Calculated properties

* thermal MoSi2 ALD (Mo(CO)6 → SiH3N(CH3)2) on the Si-terminated (10-11) face of hexagonal-phase MoSi2, doses: 10 Pa for 2 s then 100 Pa for 10 s, with 5 s purges: a mean-field microkinetic model on optB88-vdW//rev-vdW-DF2 (worse than guessing on published processes) (remark: this model missed its lab check; the model has no sink for the precursor's carbon, so any that stays limits growth; saturation is unsure, as dense layers rebuild the surface; no growth of MoSi2, with solid C favoured; that may be false, as this functional puts deposition too far uphill) net growth per cycle (GPC) of Mo at 300 °C 0.00 atoms/nm², net growth per cycle (GPC) of Si at 300 °C 0.00 atoms/nm², net growth per cycle (GPC) of Mo at 400 °C 0.00 atoms/nm², net growth per cycle (GPC) of Si at 400 °C 0.00 atoms/nm²
* molybdenum deposition on the (111) face of molybdenum via thermal ALD half-cycles of Mo(N(CH3)2)4 and Al(CH3)3, doses: 10 Pa for 2 s then 100 Pa for 10 s, with 5 s purges: a mean-field microkinetic model on RPBE//rev-vdW-DF2 (worse than guessing on published processes) (remark: this model missed its lab check; the model has no sink for the precursor's carbon, so any that stays limits growth; saturation is unsure, as dense layers rebuild the surface; no growth of Mo, with solid C favoured; that may be false, as this functional puts deposition too far uphill; not yet steady) net growth per cycle (GPC) of Mo at 400 °C 0.00 atoms/nm²